First-principles data

An O atom (bonded to 2 In, 1 Ga and 1 Zn; 3.34 Å from the defect) at interstitial H (charge -1; as H on metal; nearest metals In at 1.8 Å, Ga at 2.8 Å, In at 3.1 Å, In at 3.1 Å and Zn at 3.2 Å) in amorphous InGaZnO4 of low density (4.75 g/cm³) was studied in r2SCAN (remark: not checked against measurements; a learned potential made the glass; usually not the lowest form at this charge; without the cell's charged background, about 0.2 eV higher per unit of positive charge; with the core hole its sign may differ), where its initial-state O 1s core-level binding energy shift relative to the O average in the defect-free film equals 0.74 eV and its initial-state O 1s core-level binding energy shift relative to the same atom in the defect-free structure equals -0.04 eV.